Calculated properties

When a freestanding (100) thin film (t = 1.7 nm) of gold dialuminide [Fm-3m] (11-layer slab, Al-terminated on both sides) is calculated with PBEsol on rescaled r²SCAN geometries (remark: this method missed its lab check on elements' work functions), the work function is 4.39 eV.